Compound & Symmetry & Method & Result \\
\hline
tetragonal Ca2Ir3PtGa4 & P-4m2 & r²SCAN & energy of formation -0.7 eV/atom \\
Hf3Mn2In3 & P-62m & r²SCAN & unscreened plasma energy of free electrons 3.36 eV; least unscreened plasma energy over polarisations 2.27 eV; lowest plasmon 14.16 eV; plasmonic quality −ε1/ε2 at 633 nm 0.07; sunlight absorbed by an opaque piece 43 %; daylight through a 10 nm film 26 % \\
V5CoIr4 & P4/mmm & r²SCAN & nearest neighbours (V–Co) 2.50 Å; nearest neighbours (V–Ir) 2.60 Å \\
trigonal BaCaAu2Ge2 & P-3m1 & r²SCAN & elastic constant (C11) 132 GPa; elastic constant (C12) 38.5 GPa; elastic constant (C13) 44.1 GPa; elastic constant (C33) 67.1 GPa; elastic constant (C44) 30.1 GPa; elastic constant (C14) 3.8 GPa \\